At the DFT (LDA) level, NiSeS5F2 (space group P1) shows a mixing enthalpy with respect to P$\bar{1}$ NiS$_6$F$_2$ and P$\bar{1}$ NiSe$_6$F$_2$ of 9.139 meV atom⁻¹.